Computed values

formula; case; functional; remark; result
amorphous In-Zn-O with In:Zn = 1:1; Zn atom (bonded to 4 O at 1.95 to 2.09 Å), defect-free, quenched sample 6; r²SCAN; "such values missed their lab check; a learned potential made the glass; the sign means little, as η is near 1"; "⁶⁷Zn quadrupole coupling C_Q (eQV_zz/h) 21.8 MHz; EFG tensor asymmetry 0.93"
amorphous In-Ga-Zn-O (In:Ga:Zn = 3:2:1); "Zn atom (bonded to 5 O; 2.75 Å from the defect) at interstitial H (charge -1; as H on metal; nearest metals In at 1.8 Å, Ga at 2.5 Å, Zn at 2.7 Å, In at 3.0 Å and Ga at 3.1 Å)"; r²SCAN; "such values missed their lab check; a learned potential made the glass; usually not the lowest form at this charge"; "⁶⁷Zn quadrupole coupling C_Q (eQV_zz/h) -22.8 MHz; EFG tensor asymmetry 0.64"
amorphous In-Ga-Zn-O (In:Ga:Zn = 10:1:1); "Zn atom (bonded to 5 O; to 4 O without the defect; 3.37 Å from the defect) at interstitial H (charge -1; as a hydroxyl; nearest metals Ga at 2.5 Å, In at 2.7 Å, In at 2.9 Å, In at 2.9 Å and In at 2.9 Å)"; r²SCAN; "such values missed their lab check; a learned potential made the glass; metals trap two of the electrons, and in HSE06 such forms are almost never as stable as charge +1"; "⁶⁷Zn quadrupole coupling C_Q (eQV_zz/h) -14.8 MHz; EFG tensor asymmetry 0.28"
amorphous In-Zn oxide (In:Zn = 1:2); "Zn atom (neighbours O at 1.87, 1.90, 2.02 and 2.23 Å; nearest metal Zn at 2.86 Å; 2.55 Å from the defect) at an O vacancy (charge +2; the missing O was bonded to 1 In and 3 Zn; nearest metals Zn at 1.8 Å, In at 2.5 Å, Zn at 2.5 Å, Zn at 2.6 Å and In at 3.3 Å)"; LAK on r2SCAN geometries; "such values missed their lab check; a learned potential made the glass; includes a lasting rearrangement of the glass; the sign means little, as η is near 1"; "⁶⁷Zn quadrupole coupling C_Q (eQV_zz/h) -34.2 MHz; EFG tensor asymmetry 0.98"
amorphous In-Ga-Zn oxide (In:Ga:Zn = 1:1:2); "Zn atom (bonded to 4 O; to 3 O without the defect; 2.48 Å from the defect) at interstitial H (charge -1; as a hydroxyl; nearest metals Zn at 2.4 Å, Zn at 2.5 Å, Zn at 2.5 Å, Ga at 2.5 Å and Zn at 2.9 Å)"; r²SCAN; "such values missed their lab check; a learned potential made the glass; it may ionize in a larger cell; metals trap two of the electrons, and in HSE06 such forms are almost never as stable as charge +1"; "⁶⁷Zn quadrupole coupling C_Q (eQV_zz/h) 24.0 MHz; EFG tensor asymmetry 0.82"
amorphous In-Ga-Zn oxide (In:Ga:Zn = 2:1:1); "Zn atom (bonded to 4 O; 3.30 Å from the defect) at an O vacancy with one H 2.9 Å away (charge -1; as H on metal; the missing O was bonded to 2 In, 1 Ga and 1 Zn; the metals nearest to the vacant site are Ga at 1.6 Å, In at 1.9 Å, Zn at 2.3 Å, In at 2.3 Å and Zn at 3.0 Å)"; HSE06 on r2SCAN geometries; "such values missed their lab check; a learned potential made the glass; it may ionize in a larger cell; metals trap two of the electrons, and in HSE06 such forms are almost never as stable as charge +1"; ⁶⁷Zn quadrupole coupling C_Q (eQV_zz/h) 20.0 MHz
amorphous In-Ga-Zn-O (In:Ga:Zn = 2:3:1); Zn atom (bonded to 5 O at 2.02 to 2.33 Å), defect-free, quenched sample 6; HSE06 on r2SCAN geometries; "such values missed their lab check; a learned potential made the glass"; ⁶⁷Zn quadrupole coupling C_Q (eQV_zz/h) 15.4 MHz
amorphous In-Ga-Zn-O (In:Ga:Zn = 1:4:1); "Zn atom (bonded to 4 O; to 5 O without the defect; 1.81 Å from the defect) at an O vacancy (charge 0; the missing O was bonded to 1 In, 1 Ga and 2 Zn; nearest metals Zn at 1.7 Å, In at 1.7 Å, Zn at 1.8 Å, Ga at 2.4 Å and Ga at 3.6 Å)"; HSE06 on r2SCAN geometries; "such values missed their lab check; a learned potential made the glass; the sign means little, as η is near 1"; ⁶⁷Zn quadrupole coupling C_Q (eQV_zz/h) -17.9 MHz